GW (G0W0 from r²SCAN) run on K2CaCd2Te4 [C2/m] finished: computed band gap = 2.5 eV